Formula & System & Functional & Remark & Gibbs free energy increase at 25 °C between the two points that define the ωB97M-V barrier [kJ/mol] \\
\hline
hydrolytic cleavage of the indium–phosphorus bond of the InP model compound In(OH)$_{2}$(H$_{2}$O)-PH$_{2}$ by H2O in an aqueous medium & hydrolysis in pure water, 4 additional explicit water molecules & B3LYP-D4/C-PCM & this method missed its lab check; rough, as its top isn't a saddle; the metal has fewer neighbors than in many solids, so may react far more easily than its film; the metal may hold too few waters; ωB97M-V's barriers on metals are below measured ones & 111.4 \\
aqueous cleavage of the Si-O bond of Si(CH3)3-OSi(OH)3 (a cluster model of a silylated oxide or low-k film) by H2SO4 & direct reaction with 1 M pre-associated etchant without forming an adduct, 3 extra explicit solvent waters & B3LYP-D4/C-PCM & this method missed its lab check & 102.9 \\
Si(OH)F$_{2}$-OSi(OH)$_{3}$ + HF$_{2}$⁻ + NH$_{4}$⁺ reaction (aqueous, Si-O cleavage, SiO$_{2}$ cluster model) & 3 extra explicit H2O, [preassociated etchant] = 1 M, associative mechanism & B3LYP-D4/C-PCM & this method missed its lab check & 39.7 \\
the aqueous cleavage of the Si-O bond of SiH(SiH3)2-OH (a cluster model of silicon) by HF with H3O⁺ & 3 further explicit waters, etchant at 1 mol/L, its parts already together, associative path & B3LYP-D4/C-PCM & this method missed its lab check & 48.4 \\
the aqueous cleavage of the Si-O bond of Si-OH at a corner of the cube Si8O12, whose other corners bear H (a cluster model of SiO2) by HF & 3 further explicit waters, etchant at 1 mol/L, associative path & B3LYP-D4/C-PCM & this method missed its lab check & 52.2 \\
OH⁻-induced splitting of AlF$_{2}$(H$_{2}$O)-OAl(OH)$_{2}$(H$_{2}$O) (Al$_{2}$O$_{3}$ model cluster) at its Al–O bond under aqueous conditions & hydrolytic pathway, 1 M etchant, 3 added explicit waters & B3LYP-D4/C-PCM & this method missed its lab check; the metal has fewer neighbors than in many solids, so may react far more easily than its film; the metal may hold too few waters; ωB97M-V's barriers on metals are below measured ones; forms with a further bridge, which can be much lower, were left out & 26.1 \\
Si–Ge oxidation reaction between HO$_{2}$⁻ and the SiH$_{2}$(OH)–GeH$_{3}$ molecular cluster model of SiGe in aqueous solution & microsolvated by 3 additional H2O, c(etchant) = 1 mol/L, oxidation in multiple steps & B3LYP-D4/C-PCM & this method missed its lab check; ωB97M-V's barriers for Ge and SiGe are far above those from measured etch rates & 44.3 \\
the aqueous cleavage of the Ge-H bond of Ge(SiH3)F2-H (a cluster model of SiGe) by HF & 3 further explicit waters, etchant at 1 mol/L, associative path & B3LYP-D4/C-PCM & this method missed its lab check; ωB97M-V's barriers for Ge and SiGe are far above those from measured etch rates & 124.1 \\